## monoclinic AlGaO4Sr (No. 4)
r2SCAN results
density: 4.17 g/cm³
energy above competing phases: 8 meV/atom
cohesive energy: 5.68 eV/atom